{"compound": "InGaZnO4 (amorphous, quench rate = 270 K/ps)", "system": "O atom (of a hydroxyl; neighbours Zn at 2.06 Å (which has 4 O), In at 2.11 Å (5 O), Zn at 2.26 Å (5 O); H at 0.978 Å; 0.98 Å from the defect) at interstitial H (charge +1; as a hydroxyl; nearest metals Zn at 2.2 Å, Ga at 2.4 Å, Zn at 2.6 Å, Zn at 2.7 Å and In at 2.7 Å), broadened by 1 eV, energy scale aligned to the experimental peak of ZnO", "method": "r2SCAN with a full core hole", "remark": "such values missed their lab check; a learned potential made the glass", "O K-edge absorption onset at a cross section of 0.25 Mb [eV]": 533.04, "O K-edge XAS intensity-weighted average energy (IWAE, 528–548 eV) [eV]": 539.39, "energy of the sole O K-edge XANES peak [eV]": 537.8}
{"compound": "amorphous InGaZnO_x (In/Ga/Zn molar ratio 2/3/1)", "system": "O atom (neighbours Ga at 1.85 Å (which has 4 O), Zn at 2.11 Å (5 O), In at 2.13 Å (6 O), In at 2.24 Å (6 O)), no defects, quench #3, broadening = 1 eV, energy calibrated to expt. ZnO peak", "method": "LAK with a full core hole on r2SCAN geometries", "remark": "such values missed their lab check; a learned potential made the glass", "O K-edge absorption onset at a cross section of 0.25 Mb [eV]": 532.45, "O K-edge XAS intensity-weighted average energy (IWAE, 528–548 eV) [eV]": 538.66, "photon energy of the 1st of 2 absorption maxima at the oxygen K edge [eV]": 534.6, "O K-edge photoabsorption peak location (no. 2 of 2) [eV]": 539.1}